* ZrRhGe (zirconium rhodium germanide) (Pnma, No. 62), relaxed using the r2SCAN functional, b the shortest axis and c the longest: PBEsol average Fermi velocity 3.07 ×10⁵ m/s
* intermetallic Pd5Al3 (Pbam, No. 55), r2SCAN cell and atomic positions, with b > a > c: LAK average Fermi velocity 5.30 ×10⁵ m/s
* intermetallic Al5Mo (R-3c, No. 167), after r2SCAN structural relaxation: HSE06 average Fermi velocity 7.75 ×10⁵ m/s
* Ni2P (nickel phosphide) (P-62m, No. 189), after r2SCAN structural relaxation: HSE06 average Fermi velocity 5.11 ×10⁵ m/s
* LuNi2B2C (I4/mmm), r2SCAN structure: LAK average Fermi velocity 4.55 ×10⁵ m/s
* Hf3Cu4Ge2 (hafnium copper germanide) (P-62m, No. 189), after r2SCAN structural relaxation: PBEsol average Fermi velocity 3.19 ×10⁵ m/s
* Lu2Au (Pnma), r2SCAN structure, axes b < a < c: PBEsol average Fermi velocity 2.92 ×10⁵ m/s
* EuGe2-type CaSi2 (P-3m1, No. 164), after r2SCAN structural relaxation: r2SCAN average Fermi velocity 7.06 ×10⁵ m/s
* YAuGe (P63mc), r2SCAN structure: PBEsol average Fermi velocity 3.72 ×10⁵ m/s
* intermetallic Sc2Ni (Fd-3m, No. 227), after r2SCAN structural relaxation: r2SCAN average Fermi velocity 1.22 ×10⁵ m/s
* LaRuGe3 (lanthanum ruthenium germanide) (I4mm, No. 107), after r2SCAN structural relaxation: LAK average Fermi velocity 6.10 ×10⁵ m/s
* C11b TaNi2, after r2SCAN structural relaxation: PBEsol (remark: the lattice has imaginary phonons at 295 K in one or more functionals) average Fermi velocity 4.71 ×10⁵ m/s
* CsCl-type MgPd, after r2SCAN structural relaxation: LAK (remark: the lattice has imaginary phonons at 295 K in one or more functionals) average Fermi velocity 9.79 ×10⁵ m/s
* intermetallic SrPdGa3 (Cmcm, No. 63), r2SCAN cell and atomic positions, with b > a > c: LAK average Fermi velocity 7.35 ×10⁵ m/s
* LaIr2Ge2 (lanthanum iridium germanide) (P4/nmm, No. 129), after r2SCAN structural relaxation: PBEsol average Fermi velocity 4.51 ×10⁵ m/s
* YCuSi (P63/mmc), r2SCAN structure: r2SCAN + SOC average Fermi velocity 4.43 ×10⁵ m/s